Calculated properties

r2SCAN shifted to the HSE06 gap run on triclinic CaTiS3 (P1, no. 1) finished: n(0) = 2.66, high-frequency relative permittivity = 7.07, n at 589 nm = 3.48, optical anisotropy Δn in the long-wavelength limit = 0.414, birefringence Δn at 589 nm = 1.631, direct optical absorption onset E_onset at 1 μm⁻¹ = 1.85 eV
r2SCAN meta-GGA run on monoclinic Ti6Sn2ON (C2/m, no. 12) finished: resistivity–mean free path product along the worst axis = 24.3 ×10⁻¹⁶ Ω m²
r2SCAN+U+rVV10 run on monoclinic KCdVBr6 (C2/c, no. 15) finished: average net Bader charge per K atom = 0.86 e, average net Bader charge per Cd atom = 1.09 e, average net Bader charge per V atom = 1.66 e, average net Bader charge per Br atom = -0.60 e
HSE06 hybrid DFT run on orthorhombic Ra2HoCu2CoO7 (Pmmm, no. 47) (remark: 4f levels left out) finished: calculated direct gap Eg^dir = 1.70 eV
r2SCAN meta-GGA run on tetragonal Fe4Ir2GaSi (P-4m2, no. 115) finished: local magnetic moment on Ir = 0.33 Bohr magnetons, local magnetic moment on Ga = -0.05 Bohr magnetons, local magnetic moment on Si = -0.05 Bohr magnetons
r2SCAN+rVV10 run on C30H26CuN4O4 (P-1) finished: ⟨V_Bader⟩(N) = 13.2 Å³, ⟨V_Bader⟩(H) = 6.2 Å³, ⟨V_Bader⟩(Cu) = 12.6 Å³, ⟨V_Bader⟩(C) = 10.0 Å³, ⟨V_Bader⟩(O) = 16.3 Å³
r2SCAN+U+rVV10 run on monoclinic MgMoF6 (C2/m, no. 12) finished: electron effective mass m* = 34.00 m₀
r2SCAN meta-GGA run on monoclinic LaYCr2C3 (Cm, no. 8) finished: elastic constant C46 = 16.9 GPa
r2SCAN meta-GGA run on cubic Fe3Co5 (Im-3m, no. 229) finished: real part ε1 of the complex permittivity for 633 nm light = -0.52, imaginary part of the dielectric function at 633 nm = 16
r2SCAN+rVV10 run on rhombohedral CaYAsSe (R3m, no. 160) finished: ⟨V_Bader⟩(Ca) = 13.9 Å³, ⟨V_Bader⟩(Y) = 15.6 Å³, ⟨V_Bader⟩(As) = 36.3 Å³, ⟨V_Bader⟩(Se) = 35.7 Å³
r2SCAN meta-GGA run on tetragonal MgTiNi2 (P4/mmm, no. 123) finished: per-atom electron population of the occupied Ti(3d) states = 3.0, EF-referenced center of mass of the occupied Ti 3d partial DOS = -2.54 eV, per-atom electron population of the occupied Ni(3d) states = 8.9, EF-referenced center of mass of the occupied Ni 3d partial DOS = -2.21 eV
r2SCAN meta-GGA run on cubic Fr3CoH6 (Fm-3m, no. 225) finished: per-atom electron population of the occupied Co(3d) states = 7.9, occupied Co 3d band center relative to the valence band maximum = -0.57 eV, per-atom electron population of the occupied H(1s) states = 1.4, occupied H 1s band center relative to the valence band maximum = -2.47 eV
r2SCAN+SOC run on monoclinic C7H19IN2 (P21, no. 4) finished: valence-band spin-splitting energy = 32 meV, k-linear spin-splitting coefficient of the valence band = 0.19 eV Å, conduction-electron spin splitting = 0.00 meV
HSE06 hybrid DFT run on cubic Ra2LuNpO6 (Fm-3m, no. 225) finished: calculated bandgap = 3.05 eV
r2SCAN meta-GGA run on rhombohedral La2Ni16Ga (R3m, no. 160) finished: Ni–Ga nearest-neighbor distance = 2.32 Å, Ni–Ni nearest-neighbor distance = 2.37 Å, La–Ni nearest-neighbor distance = 2.94 Å
r2SCAN meta-GGA run on monoclinic Mg2Ag5 (C2/c, no. 15) finished: resistivity–mean free path product along the worst axis = 15.3 ×10⁻¹⁶ Ω m²